Computed values

Formula	Space group	Case	Theory	Remark	Result
ordered In0.75Ga0.25Se	P3m1	uniaxial [1-100] strain of +2%, laterally clamped	MACE-MPA-0+D3(BJ) (machine-learned potential)	-	energy difference ΔE with respect to the unstrained lattice 2.498 meV/atom; stress along the uniaxial loading direction (positive for tension) 1.357 GPa
FeTaO4	Cmm2	-	r2SCAN	not the ground state	ρ_calc 7.450 g/cm^3; average nearest-neighbor distance 1.958 Å; lattice parameter a 6.598 Å; b-axis length 6.655 Å; c-axis lattice parameter 9.161 Å; shortest interatomic distance involving Fe 1.975 Å